Computed values

r2SCAN predicts that an added Rh atom in a-HfSiO4 (in charge state +1, EF = (E_VBM + E_CBM)/2, averaged over the most favourable site per cell) (remark: not checked against measurements; a learned potential made the glass) has a solution energy relative to bulk Rh of 2.28 eV and a dissolution energy with respect to a free Rh atom of -3.12 eV.
r2SCAN+rVV10 gives La substituting for Zr paired with an O vacancy at the 180° domain wall on (100) in polar orthorhombic (Pca2₁) ZrO2 (with the tetragonal pattern reversed and the polar layers in register, charge +1, defect at (0, 0, 0) and (0.25, -0.25, -0.25) of the non-polar parent's cell, 3-fold O site, one defect per 51 Å² of wall, wall moving with oxygen crossing the cation plane) (remark: not checked against measurements) a clean-wall barrier for an equal wall area of 0.077 eV.
B2GP-PLYP-D3(BJ)//ωB97X-D3(BJ) predicts that the gas-phase dissociative ionization e⁻ + HfCp2Cl → HfCpCl⁺ + Cp + 2 e⁻ (remark: not checked against measurements) has a thermochemical threshold at 0 K of 11.21 eV.
r2SCAN+rVV10//rev-vdW-DF2 predicts that the (011) surface of PtSi [Pnma] (outer planes as cut: Si2/Si2/Pt2/Pt2 at depths of 0.0/1.0/1.9/2.2 Å, axes: 5.7 × 3.6 × 6.0 Å) (remark: not checked against measurements; the surface reconstructs far from this termination) has a surface energy γ (at mid-range chemical potentials) of 1.99 J/m^2.
optB86b-vdW predicts that Rh^h-stacked bilayer MoS2 (AbA AbA) (out-of-plane pressure of 8 GPa, stacking labeled bottom to top, anions in uppercase) (remark: not checked against measurements; sensitive to the choice of valence shells) has an energy (enthalpy) difference with respect to the AbA BcB configuration of 320.08 meV per unit cell and an interlayer spacing d (between the facing atomic planes) of 3.121 angstrom.
ωB97M(2)//PBE0-D3(BJ) predicts that the gas-phase reaction Si(NMe2)3(OH) → Si(NMe2)3 + OH (remark: not checked against measurements) has a bond dissociation enthalpy at 298 K of 561.8 kJ/mol.
PBE0-D3(BJ) gives gaseous Al(hfac)I2 (hfac: hexafluoroacetylacetonate) a molecular dipole moment of 3.44 D, a highest occupied molecular orbital energy of -7.57 eV, a computed HOMO-LUMO gap (E_LUMO − E_HOMO) of 3.57 eV, a ZPVE of 185.4 kJ/mol and a standard absolute entropy, 298 K of 561 J/(mol K).
PBEsol gives magnesium-doped HfO2 in the polar Pca2_1 phase, Mg on 3.12% of cation sites with compensating V_O on 1.56% of O sites (Hf31MgO63 SQS (one configuration), (001) film, in-plane strain +1% biaxial, single domain, long axis labelled 1, polarization axis labelled 3 with its sense taken from the fluorite parent) (remark: not checked against measurements) a piezoelectric modulus e33 of -1.52 C/m², a piezoelectric modulus e31 of -1.96 C/m², a piezoelectric modulus e32 of -1.48 C/m², a piezoelectric modulus e15 of -0.37 C/m² and a piezoelectric modulus e24 of 0.56 C/m².